FeCoGa₆ (#65) / DFT-PBEsol / mean atomic volume 15.3 Å3/atom